According to DFT-PBEsol, Ti2Pt2GeSi in P-4m2 (+1.5% biaxial strain in the (001) plane) has a wavenumber of the lowest-lying optical phonon at the Brillouin zone centre (negative if imaginary) of 111.7 1/cm.